| crystal | space group | case | theory | result |
|---|---|---|---|---|
| tetragonal perovskite PbTiO$_3$ | - | carbon-for-titanium substitution (C$_\text{Ti}$) | HSE | d$_{min}$(C–O), q = +2 1.25 Å; off-center displacement of C (charge state +2) 1.04 Å; d$_{min}$(C–O), q = 0 1.24 Å; off-center displacement of C (charge state 0) 1.03 Å |
| tetragonal ZrO$_2$ | - | carbon-for-oxygen substitution (C$_\text{O}$) | DD-RSH-CAM | d$_{min}$(C–O), q = +6 1.26 Å; off-center displacement of C (charge state +6) 1.85 Å; d$_{min}$(C–Zr), q = -2 2.07 Å; off-center displacement of C (charge state -2) 0.17 Å |
| HfZrO$_4$ | Cmmm, no. 65 | carbon interstitial (C$_\text{i}$) | DD-RSH-CAM | d$_{min}$(C–O), q = +4 1.39 Å; d$_{min}$(C–O), q = 0 1.26 Å; d$_{min}$(C–O), q = -2 1.51 Å |